Computed values

compound  symmetry  case  method  remark  result
hcp strontium  -  r²SCAN geometry  r2SCAN + Boltzmann transport with a constant mean free path  this method missed its lab check  ordinary Hall coefficient for B ∥ a and ωcτ ≪ 1 at 295 K (RH < 0 for electrons) 6.06 ×10⁻¹⁰ m³/C; 295 K low-field ordinary Hall coefficient (B along c, electrons negative, holes positive) 21.3 ×10⁻¹⁰ m³/C; orientation-averaged normal Hall coefficient at 295 K (low field, negative for n-type conduction) 11.1 ×10⁻¹⁰ m³/C
BaPt5  P6/mmm  r2SCAN structure  PBEsol + Boltzmann transport with a constant relaxation time  the same calculation in r2SCAN missed its lab check on Hall coefficients for a constant mean free path; the mean Hall coefficient's sign depends on the scattering that is assumed; may not be converged  ordinary Hall coefficient for B ∥ a and ωcτ ≪ 1 at 295 K (RH < 0 for electrons) 0.717 ×10⁻¹⁰ m³/C; 295 K low-field ordinary Hall coefficient (B along c, electrons negative, holes positive) 3.25 ×10⁻¹⁰ m³/C; orientation-averaged normal Hall coefficient at 295 K (low field, negative for n-type conduction) 1.56 ×10⁻¹⁰ m³/C
ZrPtGa  P-62c  r2SCAN structure  r2SCAN + spin-orbit coupling + Boltzmann transport with a constant relaxation time  the same calculation in r2SCAN missed its lab check on Hall coefficients for a constant mean free path; so anisotropic that a polycrystal's value can lie far from the mean  ordinary Hall coefficient for B ∥ a and ωcτ ≪ 1 at 295 K (RH < 0 for electrons) -15.6 ×10⁻¹⁰ m³/C; 295 K low-field ordinary Hall coefficient (B along c, electrons negative, holes positive) 9.88 ×10⁻¹⁰ m³/C; orientation-averaged normal Hall coefficient at 295 K (low field, negative for n-type conduction) -7.08 ×10⁻¹⁰ m³/C
Ru2P  Pnma  r2SCAN structure, axes b < a < c  LAK + Boltzmann transport with a constant mean free path  the same calculation in r2SCAN missed its lab check; a component's sign depends on the scattering that is assumed  ordinary Hall coefficient for B ∥ a and ωcτ ≪ 1 at 295 K (RH < 0 for electrons) 3.69 ×10⁻¹⁰ m³/C; ordinary Hall effect (OHE) coefficient in a weak b-axis magnetic field at 295 K (negative for electrons) -2.61 ×10⁻¹⁰ m³/C; 295 K low-field ordinary Hall coefficient (B along c, electrons negative, holes positive) -1.28 ×10⁻¹⁰ m³/C; orientation-averaged normal Hall coefficient at 295 K (low field, negative for n-type conduction) -0.064 ×10⁻¹⁰ m³/C
La4C2Br5  Immm, orthorhombic  r²SCAN geometry, a < b < c setting  PBEsol + Boltzmann transport with a constant mean free path  the same calculation in r2SCAN missed its lab check; without dispersion, so weakly bound layers or chains may lie too far apart; a component's sign depends on the scattering that is assumed; may not be converged; so anisotropic that a polycrystal's value can lie far from the mean; numerically unsure, as it hardly conducts in one direction  ordinary Hall coefficient for B ∥ a and ωcτ ≪ 1 at 295 K (RH < 0 for electrons) 36.9 ×10⁻¹⁰ m³/C; ordinary Hall effect (OHE) coefficient in a weak b-axis magnetic field at 295 K (negative for electrons) -39.5 ×10⁻¹⁰ m³/C; 295 K low-field ordinary Hall coefficient (B along c, electrons negative, holes positive) -18.3 ×10⁻¹⁰ m³/C; orientation-averaged normal Hall coefficient at 295 K (low field, negative for n-type conduction) -6.96 ×10⁻¹⁰ m³/C
Lu-Au-In compound LuAuIn  P-62m, hexagonal  r²SCAN geometry  LAK + Boltzmann transport with a constant relaxation time  the same calculation in r2SCAN missed its lab check on Hall coefficients for a constant mean free path; so anisotropic that a polycrystal's value can lie far from the mean  ordinary Hall coefficient for B ∥ a and ωcτ ≪ 1 at 295 K (RH < 0 for electrons) 2.89 ×10⁻¹⁰ m³/C; 295 K low-field ordinary Hall coefficient (B along c, electrons negative, holes positive) 78.1 ×10⁻¹⁰ m³/C; orientation-averaged normal Hall coefficient at 295 K (low field, negative for n-type conduction) 28.0 ×10⁻¹⁰ m³/C
Li-Pd-Ga compound LiPdGa2  Fm-3m, cubic  r²SCAN geometry  r2SCAN + Boltzmann transport with a constant mean free path  this method missed its lab check  ordinary RH at 295 K (low-field limit, negative if electron-like) 1.33 ×10⁻¹⁰ m³/C
hexagonal close-packed zirconium  -  r²SCAN geometry  LAK + Boltzmann transport with a constant relaxation time  the same calculation in r2SCAN missed its lab check on Hall coefficients for a constant mean free path  ordinary Hall coefficient for B ∥ a and ωcτ ≪ 1 at 295 K (RH < 0 for electrons) -1.82 ×10⁻¹⁰ m³/C; 295 K low-field ordinary Hall coefficient (B along c, electrons negative, holes positive) 2.11 ×10⁻¹⁰ m³/C; orientation-averaged normal Hall coefficient at 295 K (low field, negative for n-type conduction) -0.511 ×10⁻¹⁰ m³/C
Na  P63/mmc  r2SCAN structure  HSE06 + Boltzmann transport with a constant mean free path  the same calculation in r2SCAN missed its lab check  ordinary Hall coefficient for B ∥ a and ωcτ ≪ 1 at 295 K (RH < 0 for electrons) -2.35 ×10⁻¹⁰ m³/C; 295 K low-field ordinary Hall coefficient (B along c, electrons negative, holes positive) -2.35 ×10⁻¹⁰ m³/C; orientation-averaged normal Hall coefficient at 295 K (low field, negative for n-type conduction) -2.35 ×10⁻¹⁰ m³/C
lutetium nickel germanide (LuNi2Ge2)  I4/mmm, tetragonal  r²SCAN geometry  LAK + Boltzmann transport with a constant mean free path  the same calculation in r2SCAN missed its lab check; the mean Hall coefficient's sign depends on the scattering that is assumed  ordinary Hall coefficient for B ∥ a and ωcτ ≪ 1 at 295 K (RH < 0 for electrons) 0.518 ×10⁻¹⁰ m³/C; 295 K low-field ordinary Hall coefficient (B along c, electrons negative, holes positive) -0.875 ×10⁻¹⁰ m³/C; orientation-averaged normal Hall coefficient at 295 K (low field, negative for n-type conduction) 0.054 ×10⁻¹⁰ m³/C
barium nickel silicide (BaNi2Si2)  Cmcm, orthorhombic  r2SCAN-relaxed structure, b < a < c  LAK + Boltzmann transport with a constant mean free path  the same calculation in r2SCAN missed its lab check; the mean Hall coefficient's sign depends on the scattering that is assumed  ordinary Hall coefficient for B ∥ a and ωcτ ≪ 1 at 295 K (RH < 0 for electrons) -0.293 ×10⁻¹⁰ m³/C; ordinary Hall effect (OHE) coefficient in a weak b-axis magnetic field at 295 K (negative for electrons) 5.41 ×10⁻¹⁰ m³/C; 295 K low-field ordinary Hall coefficient (B along c, electrons negative, holes positive) -7.02 ×10⁻¹⁰ m³/C; orientation-averaged normal Hall coefficient at 295 K (low field, negative for n-type conduction) -0.635 ×10⁻¹⁰ m³/C
strontium palladium boride (SrPd4B)  Pnma, orthorhombic  r2SCAN-relaxed structure, b < a < c  HSE06 + Boltzmann transport with a constant relaxation time  the same calculation in r2SCAN missed its lab check on Hall coefficients for a constant mean free path; the mean Hall coefficient's sign depends on the scattering that is assumed; so anisotropic that a polycrystal's value can lie far from the mean  ordinary Hall coefficient for B ∥ a and ωcτ ≪ 1 at 295 K (RH < 0 for electrons) 3.09 ×10⁻¹⁰ m³/C; ordinary Hall effect (OHE) coefficient in a weak b-axis magnetic field at 295 K (negative for electrons) -5.16 ×10⁻¹⁰ m³/C; 295 K low-field ordinary Hall coefficient (B along c, electrons negative, holes positive) -10.5 ×10⁻¹⁰ m³/C; orientation-averaged normal Hall coefficient at 295 K (low field, negative for n-type conduction) -4.20 ×10⁻¹⁰ m³/C
L12 TiPd3  Pm-3m  r2SCAN structure  LAK + Boltzmann transport with a constant relaxation time  the same calculation in r2SCAN missed its lab check on Hall coefficients for a constant mean free path; the mean Hall coefficient's sign depends on the scattering that is assumed  ordinary RH at 295 K (low-field limit, negative if electron-like) 16.4 ×10⁻¹⁰ m³/C
zirconium titanium arsenide (ZrTiAs)  I4/mmm, tetragonal  r²SCAN geometry  PBEsol + Boltzmann transport with a constant relaxation time  the same calculation in r2SCAN missed its lab check on Hall coefficients for a constant mean free path; so anisotropic that a polycrystal's value can lie far from the mean  ordinary Hall coefficient for B ∥ a and ωcτ ≪ 1 at 295 K (RH < 0 for electrons) 13.9 ×10⁻¹⁰ m³/C; 295 K low-field ordinary Hall coefficient (B along c, electrons negative, holes positive) 0.386 ×10⁻¹⁰ m³/C; orientation-averaged normal Hall coefficient at 295 K (low field, negative for n-type conduction) 9.38 ×10⁻¹⁰ m³/C
molybdenum diarsenide  C2/m, monoclinic  r2SCAN-relaxed structure, b < c < a  r2SCAN + Boltzmann transport with a constant relaxation time  this method missed its lab check on Hall coefficients for a constant mean free path; a component's sign depends on the scattering that is assumed; so anisotropic that a polycrystal's value can lie far from the mean  orientation-averaged normal Hall coefficient at 295 K (low field, negative for n-type conduction) -0.701 ×10⁻¹⁰ m³/C
B2 ReTi  -  r²SCAN geometry  r2SCAN + Boltzmann transport with a constant mean free path  this method missed its lab check  ordinary RH at 295 K (low-field limit, negative if electron-like) 1.71 ×10⁻¹⁰ m³/C
Ca-Zn-Sn compound CaZnSn  P63mc, hexagonal  r²SCAN geometry  HSE06 + Boltzmann transport with a constant mean free path  the same calculation in r2SCAN missed its lab check; the mean Hall coefficient's sign depends on the scattering that is assumed  ordinary Hall coefficient for B ∥ a and ωcτ ≪ 1 at 295 K (RH < 0 for electrons) -0.547 ×10⁻¹⁰ m³/C; 295 K low-field ordinary Hall coefficient (B along c, electrons negative, holes positive) -23.7 ×10⁻¹⁰ m³/C; orientation-averaged normal Hall coefficient at 295 K (low field, negative for n-type conduction) -8.26 ×10⁻¹⁰ m³/C
osmium monosilicide  Pm-3m, cubic  r²SCAN geometry  LAK + Boltzmann transport with a constant relaxation time  the same calculation in r2SCAN missed its lab check on Hall coefficients for a constant mean free path; the mean Hall coefficient's sign depends on the scattering that is assumed  ordinary RH at 295 K (low-field limit, negative if electron-like) 1.44 ×10⁻¹⁰ m³/C
L21 AlHfPd2  -  r²SCAN geometry  r2SCAN + spin-orbit coupling + Boltzmann transport with a constant mean free path  the same calculation in r2SCAN missed its lab check; the lattice has imaginary phonons at 295 K in one or more functionals  ordinary RH at 295 K (low-field limit, negative if electron-like) -0.027 ×10⁻¹⁰ m³/C
CaPdAl  Pbcm  r2SCAN structure, axes c < a < b  PBEsol + Boltzmann transport with a constant mean free path  the same calculation in r2SCAN missed its lab check; so anisotropic that a polycrystal's value can lie far from the mean  ordinary Hall coefficient for B ∥ a and ωcτ ≪ 1 at 295 K (RH < 0 for electrons) 1.07 ×10⁻¹⁰ m³/C; ordinary Hall effect (OHE) coefficient in a weak b-axis magnetic field at 295 K (negative for electrons) -6.95 ×10⁻¹⁰ m³/C; 295 K low-field ordinary Hall coefficient (B along c, electrons negative, holes positive) -6.66 ×10⁻¹⁰ m³/C; orientation-averaged normal Hall coefficient at 295 K (low field, negative for n-type conduction) -4.18 ×10⁻¹⁰ m³/C
La-Zn-Pb compound La2Zn5Pb  Cmcm, orthorhombic  crystal structure from r2SCAN, cell edges a, c, b in order of increasing length  r2SCAN + Boltzmann transport with a constant mean free path  this method missed its lab check; a component's sign depends on the scattering that is assumed; so anisotropic that a polycrystal's value can lie far from the mean  ordinary Hall coefficient for B ∥ a and ωcτ ≪ 1 at 295 K (RH < 0 for electrons) -6.56 ×10⁻¹⁰ m³/C; ordinary Hall effect (OHE) coefficient in a weak b-axis magnetic field at 295 K (negative for electrons) 1.03 ×10⁻¹⁰ m³/C; 295 K low-field ordinary Hall coefficient (B along c, electrons negative, holes positive) -1.40 ×10⁻¹⁰ m³/C; orientation-averaged normal Hall coefficient at 295 K (low field, negative for n-type conduction) -2.31 ×10⁻¹⁰ m³/C
barium iridium boride (BaIr2B2)  I4/mmm, tetragonal  r²SCAN geometry  HSE06 + Boltzmann transport with a constant relaxation time  the same calculation in r2SCAN missed its lab check on Hall coefficients for a constant mean free path  ordinary Hall coefficient for B ∥ a and ωcτ ≪ 1 at 295 K (RH < 0 for electrons) -13.8 ×10⁻¹⁰ m³/C; 295 K low-field ordinary Hall coefficient (B along c, electrons negative, holes positive) 9.26 ×10⁻¹⁰ m³/C; orientation-averaged normal Hall coefficient at 295 K (low field, negative for n-type conduction) -6.12 ×10⁻¹⁰ m³/C
LaNiGa2  Cmmm  r2SCAN structure, axes a < c < b  r2SCAN + spin-orbit coupling + Boltzmann transport with a constant mean free path  the same calculation in r2SCAN missed its lab check; so anisotropic that a polycrystal's value can lie far from the mean  ordinary Hall coefficient for B ∥ a and ωcτ ≪ 1 at 295 K (RH < 0 for electrons) -0.606 ×10⁻¹⁰ m³/C; ordinary Hall effect (OHE) coefficient in a weak b-axis magnetic field at 295 K (negative for electrons) -0.054 ×10⁻¹⁰ m³/C; 295 K low-field ordinary Hall coefficient (B along c, electrons negative, holes positive) 3.29 ×10⁻¹⁰ m³/C; orientation-averaged normal Hall coefficient at 295 K (low field, negative for n-type conduction) 0.875 ×10⁻¹⁰ m³/C
Ca-Ag compound CaAg  Cmcm, orthorhombic  crystal structure from r2SCAN, cell edges a, c, b in order of increasing length  r2SCAN + spin-orbit coupling + Boltzmann transport with a constant mean free path  the same calculation in r2SCAN missed its lab check; a component's sign depends on the scattering that is assumed  ordinary Hall coefficient for B ∥ a and ωcτ ≪ 1 at 295 K (RH < 0 for electrons) 0.311 ×10⁻¹⁰ m³/C; ordinary Hall effect (OHE) coefficient in a weak b-axis magnetic field at 295 K (negative for electrons) -0.232 ×10⁻¹⁰ m³/C; 295 K low-field ordinary Hall coefficient (B along c, electrons negative, holes positive) -1.52 ×10⁻¹⁰ m³/C; orientation-averaged normal Hall coefficient at 295 K (low field, negative for n-type conduction) -0.479 ×10⁻¹⁰ m³/C